Calculated properties

ωB97M-V//ωB97X-D3(BJ) predicts that gaseous Ru(CH3CH(CH3)O)F4 has a spin multiplicity of the ground state of 4.
ωB97M-V//ωB97X-D3(BJ) gives gaseous Mo(CH3O)3Cl a spin multiplicity of the ground state of 3.